## Sr2ScTaO6 [P4/mmm]
DFT-PBEsol results
E_form: -3.24 eV per atom

## WMoIr2Ru4 [Amm2]
hybrid DFT (HSE06) results
remark: doubtful: it includes the strain energy of another functional's geometry
E_form: -0.28 eV per atom